PBE run on 6H-SiC, relaxed from P63mc polymorph 2 finished: ΔE (vs. R3m phase) = -0.15 meV/atom